* TaMoCN [P-6m2]: PBEsol density of states within about 0.2 eV of the Fermi energy 0.462 states/eV per atom
* zinc-blende ZnTe: HSE06@PBE calculated widest band gap in the vicinity of the Fermi level 2.226 eV, calculated HOMO-LUMO energy gap ΔE_HL 2.226 eV; vs experiment: band gap 2.3 eV (bulk)
* tetragonal Al₂Rh [P4/mmm, tetragonal]: PBEsol density of states within about 0.4 eV of the Fermi energy 0.382 states/eV per atom
* cubic AlN [Fm3̄m, cubic], (1 1 0) slab, t_film = 15.7 Å: LDA calculated band gap E_g 1.26 eV; vs experiment: bulk AlN (adamantine, P63mc): band gap 6.2 eV (300 K)
* orthorhombic ordered W₀.₅Mo₀.₅C [Pmm2, orthorhombic], substitutional B on the C site (next to 4 Mo and 2 W), 25% B doping: PBEsol lattice parameter a 2.850 Å, b 2.907 Å, c 5.039 Å, average distance from the dopant site to its 6 nearest neighbors 2.208 Å, volumetric strain based on volume per atom 2.171 %
* trigonal CrWN₂ [P3̄m1, trigonal]: PBEsol calculated band gap E_g 0.00 eV
* trigonal WSSe [P3̄m1, trigonal], 2D form, 1-layer slab: PET-OMat-S+D3(BJ) (machine-learned potential) formation enthalpy -0.65 eV atom⁻¹
* monoclinic HfMoS₄ [Pm, monoclinic], 2D form, 1-layer slab: PBE+D3(BJ) density of states within about 0.2 eV of the Fermi energy 0.507 states/eV per atom